fluorinated β-Ga2O3(010) surface carrying 2.9 terminal plus 8.7 bridging F per nm², Cl atom (in Cl3Hf; bonded to Hf; one of 2 alike) of reacted HfCl4 (split into Cl3Hf (on F and Ga) and Cl (on Ga)), θ = 0.73 nm⁻² by PBEsol ΔSCF on r2SCAN+rVV10 geometries (remark: its lab check passed, but had no case like this; the surface is metastable, as it has a lower form; other products may be lower) => binding energy Eb of the chlorine 2p3/2 level with respect to the vacuum level of the surface without adsorbates (calibrated to one measured line) 205.12 eV
α-quartz SiO2 (P3221), vacancy of O next to a vacancy of O, net spin 1 μB at charge +3 and 0 μB at charge +2, in a metastable form at charge +2 by HISS (remark: one charge is never the lowest (negative U); an unsure charge correction; such values missed their lab check) => vertical photoluminescence energy for electron capture at charge +3 3.42 eV, vertical absorption energy for exciting an electron from the defect at charge +2 to the conduction band 8.26 eV, Eem for hole capture at q = +2 (vertical, if radiative) 0.71 eV, optical ionization energy (vertical) for hole detrapping from charge +3 5.56 eV
the reaction IrCl(CO)3* → IrCl(CO)2* + CO* on Si-terminated IrSi(011) (axes b < a < c) precovered with 7.6 CH3 per nm², 1.57 nm² cell by RPBE//rev-vdW-DF2 (remark: the layer rearranges into a higher form than its reference, and a lower one may exist; it binds differently on the clean surface) => ΔETS relative to the clean surface (gas-phase reference for both) 4.54 eV
acidic Si–Ge hydrolysis (cluster: SiH2(OH)-GeH3, model for: SiGe, etchant: aq. H3O⁺), 1 M etchant, +3 explicit H2O, direct reaction, no adduct formed by DLPNO-CCSD(T)/CBS//B3LYP-D4 plus ωB97M-V/SMD solvation (remark: this method missed its lab check; in ωB97M-V/SMD it lies below a neighboring minimum, so is no barrier from that side; probably too high, as the hydronium must stay beside the bond) => free energy of the second transition state (2 hydrogen transfers) with respect to the isolated reactants at 25 °C 118.7 kJ mol⁻¹
gas-phase silylation Co(tmeda)Cl2 + SiHCl3 → Co(SiCl3)(tmeda)Cl + HCl, tmeda: tetramethylethylenediamine by transition-state theory with Eckart tunneling on r2SCAN-D4//ωB97X-D3(BJ) (remark: not checked against measurements) => log10 k_HPL at 100 °C (k in cm³/molecule/s) -34.8, log10 k_HPL at 200 °C (k in cm³/molecule/s) -30.7, log10 k_HPL at 300 °C (k in cm³/molecule/s) -28.0, log10 k_HPL at 400 °C (k in cm³/molecule/s) -26.1
theta-alumina, complex of a nitrogen substitutional on oxygen and a missing oxygen atom, charge 0, spin 1/2, on the O site with 3 Al at a mean 1.83 Å and the O site with 4 Al at a mean 1.93 Å, about Cs symmetry, nucleus: O with 3 Al at 1.75 to 1.88 Å, 1.75 Å from the atom with the most spin, mean of 2 alike by HSE06 hybrid DFT (remark: this charge is never the stable one) => atomic p spin population ρp (PAW sphere) 0.028 electrons
amorphous In-Zn-O with In:Zn = 5:1, In atom (bonded to 6 O at 2.06 to 2.63 Å), undefected host, quenched structure no. 3 by LAK on r2SCAN geometries (remark: such values missed their lab check, which had only other elements; a learned potential made the glass) => C_Q(¹¹⁵In) 235 MHz
a shorted capacitor of wurtzite Al0.75Y0.25N (0001) between Zr(0001) electrodes, 8 cation planes thick, ordered alloy with zigzag chains of the rarer cation, hcp Zr strained to fit the film, single domain by PBEsol on r2SCAN+rVV10 geometries (remark: the same calculation in r2SCAN+rVV10 missed its lab check; an interface reacted; a band edge is near the Fermi level in r2SCAN+rVV10, so carriers may spill into the film; includes any change in the interface's bonding) => change in electron Schottky barrier height on polarization reversal (P away from minus toward the electrode) -1.11 eV